Crystal	System	Method	Remark	Result
H2O_ads → OH_ads + H_ads on silicon-terminated Mo3Si(110)	-	rev-vdW-DF2	this method missed its lab check	reaction barrier measured from the adsorbed reactant 0.91 eV; apparent activation energy relative to the gas-phase reactant 0.31 eV
Al(CH3)* → Al* + CH3* on Mo(321)	-	rev-vdW-DF2	this method missed its lab check	reaction barrier measured from the adsorbed reactant 0.11 eV
the reaction CHCO* → CHC* + O* on Rh(111)	-	RPBE//rev-vdW-DF2	-	reaction barrier measured from the adsorbed reactant 2.13 eV
SiClF3* → SiF3* + Cl* step on the Si-terminated IrSi(011) slab (axes b < a < c)	-	rev-vdW-DF2	this method missed its lab check	reaction barrier measured from the adsorbed reactant 0.58 eV; apparent activation energy relative to the gas-phase reactant 0.27 eV
Ta(HCl)(NH2)Cl2(ads) → Ta(NH2)Cl2(ads) + HCl(ads) on ε-TaN(10-11) (N termination)	-	r²SCAN+rVV10//rev-vdW-DF2	the same calculation in rev-vdW-DF2 missed its lab check; a reactant or product has no intact minimum	reaction barrier measured from the adsorbed reactant 0.17 eV
reaction Ti(CH3CH(CH3)OH)(CH3CH(CH3)O)(NH2)* → Ti(CH3CH(CH3)O)(NH2)* + CH3CH(CH3)OH* on N/Ti-terminated TiN(100)	-	RPBE//rev-vdW-DF2	-	reaction barrier measured from the adsorbed reactant 0.43 eV
ligand-dissociation step Ru(CH3C(O)CHC(CH2)O)* ⟶ Ru* + CH3C(O)CHC(CH2)O* at the Ru(0001) surface	-	rev-vdW-DF2	this method missed its lab check	reaction barrier measured from the adsorbed reactant 0.51 eV
CoO(CH2CHCH2)(ads) → Co(CH2CHCH2)(ads) + O(ads) on the Co(0001) surface	-	RPBE//rev-vdW-DF2	-	reaction barrier measured from the adsorbed reactant 0.43 eV
SiHI* → SiI* + H* step on the Si-terminated PtSi(011) slab (axes b < a < c)	-	rev-vdW-DF2	this method missed its lab check	reaction barrier measured from the adsorbed reactant 0.37 eV
surface dissociation step C2H4(ad) → 2 CH2(ad) on iridium(211)	-	optB88-vdW//rev-vdW-DF2	the same calculation in rev-vdW-DF2 missed its lab check	reaction barrier measured from the adsorbed reactant 1.08 eV; apparent activation energy relative to the gas-phase reactant -0.86 eV
SiH3SiH2SiH2(ads) → SiH3SiH2(ads) + SiH2(ads) on CoSi2(111) with Si termination	-	rev-vdW-DF2	this method missed its lab check; a pose with a barely broken bond is lower	reaction barrier measured from the adsorbed reactant 0.23 eV
the reaction Al(dmap)Cl* → Al(dmap)* + Cl* on Al-terminated θ-CuAl2(001)	dmap: 1-dimethylamino-2-propoxide	r²SCAN+rVV10//rev-vdW-DF2	the same calculation in rev-vdW-DF2 missed its lab check; the surface itself rearranges; an earlier saddle may be higher	reaction barrier measured from the adsorbed reactant 0.58 eV
SiBr3CH3(ads) → SiBr3(ads) + CH3(ads) on hexagonal MoSi2(10-11) (Si termination)	-	r²SCAN+rVV10//rev-vdW-DF2	the same calculation in rev-vdW-DF2 missed its lab check	reaction barrier measured from the adsorbed reactant 1.93 eV; apparent activation energy relative to the gas-phase reactant 1.36 eV
the reaction CH4* → CH3* + H* on W(110)	-	r²SCAN+rVV10//rev-vdW-DF2	the same calculation in rev-vdW-DF2 missed its lab check	reaction barrier measured from the adsorbed reactant 0.67 eV; apparent activation energy relative to the gas-phase reactant 0.52 eV
reaction Ru(cyclo[CH2CHCHCHCHCH])(CO)3* → Ru(CO)3* + cyclo[CH2CHCHCHCHCH]* on Ru/Si-terminated CsCl-type RuSi(110)	-	RPBE//rev-vdW-DF2	only an estimate, as no saddle converged	reaction barrier measured from the adsorbed reactant 0.22 eV
reaction cyclo[CH(SiI)CHCHCHCH]* → cyclo[CH(Si)CHCHCHCH]* + I* on Si-terminated TaSi2(10-12)	-	RPBE//rev-vdW-DF2	the barrier may be too low, as DFT didn't follow the whole path	reaction barrier measured from the adsorbed reactant 0.28 eV